compound & symmetry & case & observed & method & remark & E_surf [J m-2] \\
\hline
PdNi3 (11-20) & R-3m, No. 166 & 7.7 Å film & - & PBEsol & - & 2.2 \\
Cs3BAs2 (110) & C2/c, No. 15 & 6.7 Å film & - & LDA & doubtful: it includes the strain energy of another functional's geometry & 0.3 \\
PtNi2CuAl4 (110) & P4mm, No. 99 & 10.3 Å film & - & HSE03 & doubtful: it includes the strain energy of another functional's geometry & 1.3 \\
CrIr2 (001) & Cmcm, No. 63 & 10.6 Å film & - & HSE06 & doubtful: it includes the strain energy of another functional's geometry & 2.9 \\
Pb7Se6Te (100) & C2/m, No. 12 & 13.6 Å film & - & PBEsol & - & 0.3 \\
Ca4IrCu & C2/c & (001) surface, 8.0 Å film & - & vdW-DF3-opt1 & doubtful: it includes the strain energy of another functional's geometry & 0.8 \\
LaCu2F6 (110) & C2/m, No. 12 & 11.1 Å film & - & r2SCAN+D4 & - & 0.4 \\
NbGe (001) & P213, No. 198 & 15.3 Å film & - & OFR2 & doubtful: it includes the strain energy of another functional's geometry & 1.8 \\
MgIrAgIn (110) & F-43m, No. 216 & 9.1 Å film & - & LDA & doubtful: it includes the strain energy of another functional's geometry & 1.3 \\
Pt2AuZn7 (11-20) & P3m1, No. 156 & 4.3 Å film & - & r2SCAN+D3(BJ)-ATM+SOC & doubtful: it includes the strain energy of another functional's geometry & 1.1 \\
CsICl6 (11-20) & R-3m, No. 166 & 5.0 Å film & - & r2SCAN & - & 0.0 \\
MgScPd4Sn2 (11-20) & R-3m, No. 166 & 11.4 Å film & - & PET-OMat-S (machine-learned potential) & - & 0.9 \\
Fe2Ni (001) & Pnma, No. 62 & 11.3 Å film & - & EAM (force field) & - & 1.9 \\
Cs2PbF6 & P-3m1 & (10-10) surface, 11.1 Å film & - & HSE06 & - & 0.1 \\
CaAu2AgAl2 (11-20) & P-3m1, No. 164 & 4.4 Å film & - & MACE-MPA-0 (machine-learned potential) & - & 0.8 \\
ScZr8 (10-10) & P6/mmm, No. 191 & 7.4 Å film & - & r2SCAN+SOC & doubtful: it includes the strain energy of another functional's geometry & 2.0 \\
Y2C (11-20) & P-3m1, No. 164 & 8.9 Å film & - & PBEsol & - & 1.3 \\
LaGa4Al (110) & Cmcm, No. 63 & 8.6 Å film & - & r2SCAN & - & 0.6 \\
Al2O3 (010) & P21/c, No. 14 & 18.0 Å film & Al2O3 (phase not stated): mean surface energy 0.905 J/m² (polycrystal) & PBEsol & - & 1.3 \\
Hf2Ta3 (001) & C2/m, No. 12 & 14.5 Å film & - & OFR2 & doubtful: it includes the strain energy of another functional's geometry & 2.2 \\
TiNb7 (100) & I4/mmm, No. 139 & 9.2 Å film & - & HSE06 & doubtful: it includes the strain energy of another functional's geometry & 2.2 \\
Ag2InGaTe4 & I-42m & (100) surface, 15.7 Å film & - & r2SCAN & - & 0.5 \\
Pt5Zn4Ga (110) & P4/mmm, No. 123 & 8.0 Å film & - & PET-MAD-S 1.6 (machine-learned potential) & - & 1.6 \\
ordered In0.25Al0.75P0.5Sb0.5 (11-20) & P3m1, No. 156 & 10.4 Å film & - & r2SCAN & - & 0.6 \\